DFT results

LuMn6Al6 (Imm2)
functional: r²SCAN
average volume per atom: 15.3 Å³ per atom

ZrNi3H4 (Pmn21)
functional: r²SCAN
average volume per atom: 8.0 Å³ per atom

GdOI (Pmmn)
functional: GGA-PBE
average volume per atom: 31.0 Å³ per atom

CsCd3AuTe4 (C222, no. 21)
functional: r2SCAN+rVV10
average volume per atom: 35.3 Å³ per atom

NaTlO2 (R-3m)
functional: r2SCAN+rVV10
average volume per atom: 13.2 Å³ per atom

FeV3O9 (P6/mcc, no. 192)
functional: r2SCAN+U
average volume per atom: 17.0 Å³ per atom

ThNI (P4/nmm, no. 129)
functional: r2SCAN+rVV10
average volume per atom: 26.1 Å³ per atom

AlCrF6 (R-3, no. 148)
functional: r2SCAN+U
average volume per atom: 11.2 Å³ per atom